At the HSE06-D3(BJ)//r2SCAN+rVV10 with a ωB97M-V cluster correction level, the reaction SiH3CH3(g) + H* → SiH2CH3* + H2(g) (exchange with a surface group; the molecule's Si atom gives one of its own H atoms to the leaving group, and takes the surface's) at a surface Si atom on H-Si(110) surface (slab area 1.25 nm² per cell) (remark: not checked against measurements) shows an adsorption energy E_ads of the reactant (negative = exothermic) of -0.25 eV, an E_rxn (non-interacting reactants to non-interacting products) of 0.00 eV, a pre-desorption reaction energy E_rxn (vs. separated reactants) of -0.05 eV and a volatile by-product desorption energy of 0.05 eV. According to HSE06-D3(BJ)//r2SCAN+rVV10 with a CCSD(T) cluster correction, the etch step (*O)2GeF2 + H2O(g) → (*O)GeF2(OH) + *OH (H2O breaking the Ge-O back bond; once the site has reacted with 1 HF; Ge in place of the reacting Si atom) on α-cristobalite SiO2(101) with 4.9 single silanols per nm² (1.63 nm² cell) (remark: not checked against measurements) has an adsorption energy E_ads before reaction (negative = exothermic) of -0.36 eV and a ΔE_rxn from isolated reactants to product of 0.09 eV.